First-principles data

PdGe2Si21O48 (space group C2) was studied in r2SCAN, where its enthalpy of formation equals -2.75 eV atom⁻¹.